Calculated properties

freestanding (011)-oriented monoclinic Hf₀.₅Zr₀.₅O₂ (P21/c) thin film with a thickness of 8 cation layers, alternating Hf and Zr planes, 1 H₂O adsorbed per 38 Å² cell on each surface / LDA on r2SCAN+rVV10 geometries (remark: not checked against measurements) / energy with respect to the bulk monoclinic (P21/c) phase and isolated H₂O at 0 K: 219.5 meV per cation
a free-standing (001) film of 4 cation layers cut from monoclinic (P21/c) ZrO2, with 2 H2O taken up on each face per 27 Å² cell / r2SCAN on r2SCAN+rVV10 geometries (remark: not checked against measurements) / energy with respect to the bulk monoclinic (P21/c) phase and isolated H₂O at 0 K: -39.6 meV per cation
freestanding (001)-oriented monoclinic HfO₂ (P21/c) thin film with a thickness of 6 cation layers, H₂O coverage of 1 per 26 Å² on each side / PBEsol on r2SCAN+rVV10 geometries (remark: not checked against measurements) / energy with respect to the bulk monoclinic (P21/c) phase and isolated H₂O at 0 K: 116.6 meV per cation